[LAK on r2SCAN geometries] gallium zinc oxide (amorphous, 1 Ga per 1 Zn), Zn atom (with a share of the trapped electrons; neighbours O at 1.93, 2.08 and 2.11 Å; nearest metal Ga at 2.39 Å; 1.62 Å from the defect) at an O vacancy with one H 2.4 Å away (charge -1; as H on metal; the missing O was bonded to 1 Ga and 2 Zn; the metals nearest to the vacant site are Ga at 1.4 Å, Zn at 1.6 Å, Zn at 1.7 Å, Ga at 3.3 Å and Ga at 3.4 Å) (remark: such values missed their lab check; a learned potential made the glass; metals trap two of the electrons): ⁶⁷Zn quadrupole coupling constant (C_Q) = -28.1 MHz, quadrupolar asymmetry parameter ηQ = 0.32
[LAK on r2SCAN geometries] gallium zinc oxide (amorphous, 1 Ga per 5 Zn), Zn atom (bonded to 4 O; 2.61 Å from the defect) at interstitial H (charge +1; as a hydroxyl; nearest metals Ga at 2.5 Å, Zn at 2.6 Å, Zn at 2.9 Å, Zn at 2.9 Å and Zn at 3.0 Å) (remark: such values missed their lab check; a learned potential made the glass): ⁶⁷Zn quadrupole coupling constant (C_Q) = 26.5 MHz
[LAK on r2SCAN geometries] indium zinc oxide (amorphous, 1 In per 5 Zn), Zn atom (bonded to 5 O; 3.70 Å from the defect) at interstitial H (charge +1; as a hydroxyl; nearest metals Zn at 2.2 Å, Zn at 2.3 Å, Zn at 2.5 Å, Zn at 2.8 Å and Zn at 2.9 Å) (remark: such values missed their lab check; a learned potential made the glass): ⁶⁷Zn quadrupole coupling constant (C_Q) = 24.7 MHz
[LAK on r2SCAN geometries] amorphous Ga-Zn oxide (Ga:Zn = 5:1), Zn atom (bonded to 4 O; 3.76 Å from the defect) at an O vacancy with one H 2.1 Å away (charge -1; as H on metal; the missing O was bonded to 3 Ga; the metals nearest to the vacant site are Ga at 1.5 Å, Ga at 1.7 Å, Ga at 2.5 Å, Ga at 3.5 Å and Zn at 3.5 Å) (remark: such values missed their lab check; a learned potential made the glass; metals trap two of the electrons): ⁶⁷Zn quadrupole coupling constant (C_Q) = 28.8 MHz
[HSE06 on r2SCAN geometries] amorphous indium gallium zinc oxide with an atomic ratio of In:Ga:Zn = 1:1:4, Zn atom (bonded to 4 O; to 5 O without the defect; 3.87 Å from the defect) at interstitial H (charge -1; as a hydroxyl; nearest metals Ga at 2.4 Å, Ga at 2.6 Å, Ga at 2.6 Å, Zn at 2.7 Å and Zn at 2.8 Å) (remark: such values missed their lab check; a learned potential made the glass; it may ionize in a larger cell; metals trap two of the electrons, and in HSE06 such forms are almost never as stable as charge +1; includes a lasting rearrangement of the glass): ⁶⁷Zn quadrupole coupling constant (C_Q) = -14.7 MHz
[r2SCAN] indium zinc oxide (amorphous, 1 In per 2 Zn), Zn atom (bonded to 5 O; to 4 O without the defect; 3.92 Å from the defect) at an O vacancy with one H 3.9 Å away (charge -1; as H on metal; the missing O was bonded to 1 In and 3 Zn; the metals nearest to the vacant site are In at 1.7 Å, Zn at 1.8 Å, In at 2.4 Å, In at 2.5 Å and Zn at 3.2 Å) (remark: such values missed their lab check; a learned potential made the glass; it may ionize in a larger cell; metals trap two of the electrons, and in HSE06 such forms are almost never as stable as charge +1; includes a lasting rearrangement of the glass): ⁶⁷Zn quadrupole coupling constant (C_Q) = 22.3 MHz, quadrupolar asymmetry parameter ηQ = 0.58
[LAK on r2SCAN geometries] amorphous In-Zn oxide (In:Zn = 1:3), Zn atom (bonded to 4 O at 1.93 to 2.07 Å), defect-free, quenched sample 5 (remark: such values missed their lab check; a learned potential made the glass): ⁶⁷Zn quadrupole coupling constant (C_Q) = 21.4 MHz
[r2SCAN] amorphous In-Ga-Zn oxide (In:Ga:Zn = 2:1:2), Zn atom (bonded to 5 O; to 4 O without the defect; 3.53 Å from the defect) at an O vacancy (charge +2; the missing O was bonded to 1 In, 1 Ga and 1 Zn; nearest metals Ga at 1.9 Å, Zn at 2.0 Å, In at 2.6 Å, Ga at 3.3 Å and Ga at 3.3 Å) (remark: such values missed their lab check; a learned potential made the glass; includes a lasting rearrangement of the glass): ⁶⁷Zn quadrupole coupling constant (C_Q) = -10.1 MHz, quadrupolar asymmetry parameter ηQ = 0.52